First-principles data

C14 Laves phase CsNa2 (P63/mmc) by r2SCAN => E_f 0.00 eV/atom
La2PtSi2 (C2/m) by r2SCAN => occupation n_5d per La atom 2.1, DOS-weighted average of E − E_F over occupied La 5d states -2.42 eV, occupation n_4f per La atom 0.2, DOS-weighted average of E − E_F over occupied La 4f states -1.87 eV, occupation n_5d per Pt atom 8.9, DOS-weighted average of E − E_F over occupied Pt 5d states -3.79 eV
TlHgUBr6 (P-31c) by r2SCAN+U shifted to the HSE06 gap => theoretical absorption onset relative to the band gap 0.02 eV, threshold energy for direct absorption of 10 per micrometer 1.42 eV, direct contribution to the absorption coefficient at 589 nm 9.1 per μm, photovoltaic efficiency limit of a 0.5 μm film from direct optical transitions 25.2 %
Sr4TiN4 (P-1) by r2SCAN => K_0 79 GPa
Hf3FeIr2 (Cmmm) by r2SCAN => unsigned on-site spin magnetic moment (Fe, w/ SOC) 1.83 μ_B, total spin moment (SOC included) 1.60 μB per formula unit
Ni2CoTe3 (P21/m) by r2SCAN+rVV10 => bare plasma frequency ω_pl 2.71 eV, root mean square (RMS) electron velocity on the Fermi surface 3.46 ×10⁵ m/s, ρλ 24.6 ×10⁻¹⁶ Ω m², minimum plasma frequency 1.95 eV, maximum Drude plasma frequency 3.58 eV, resistivity × MFP along the best axis 14.7 ×10⁻¹⁶ Ω m²
Tl6CdF8 (R-3) by HSE06 => theoretical E_g 4.10 eV
LaPdAl3 (Pnma) by r2SCAN => CIELAB lightness 78, a* 0.00, CIE b* -2, CIE 1976 a,b chroma 2
Cs2ZrAg2Po4 (C222) by r2SCAN+rVV10 => nearest-neighbour Zr–Po distance 2.85 Å, nearest-neighbour Ag–Po distance 2.89 Å, nearest-neighbour Cs–Po distance 3.97 Å
NpOCl2 (Immm) by HSE06 => theoretical E_g 3.48 eV
C16H12Cu2HgI4N2S (C2/c) by r2SCAN+rVV10 => theoretical E_g (direct) 1.53 eV, theoretical fundamental gap including spin–orbit effects 1.51 eV
α-Li3AlF6 by r2SCAN => hull distance 0.0 meV/atom, cohesive energy 4.83 eV/atom, ρ_calc 2.87 g cm⁻³
CsRb2Bi (Fm-3m) by r2SCAN+rVV10 => conduction-band effective mass 0.14 m0
Na3YPu2S6 (C2/m) by r2SCAN => depth of the other spin channel's band edge below the valence band maximum 1.74 eV, energy of the other spin channel's band edge above the conduction band minimum 0.89 eV
BiBS3O12 (C2/c) by HSE06 => theoretical E_g (direct) 6.17 eV, theoretical fundamental gap including spin–orbit effects 4.94 eV, theoretical lowest direct bandgap including spin-orbit interaction 4.96 eV
Ta4Co4Si7 (I4/mmm) by r2SCAN => bare plasma frequency ω_pl 2.38 eV, root mean square (RMS) electron velocity on the Fermi surface 2.51 ×10⁵ m/s, ρλ 24.4 ×10⁻¹⁶ Ω m², minimum plasma frequency 2.20 eV, maximum Drude plasma frequency 2.70 eV, resistivity × MFP along the best axis 22.2 ×10⁻¹⁶ Ω m²